Calculated properties

Task: estimate the r2SCAN result for YLuZn2P2O2 (P2/m).
Answer: average distance between Lu and its 4 nearest neighbours 2.257 Å and average distance between Y and its 4 nearest neighbours 2.295 Å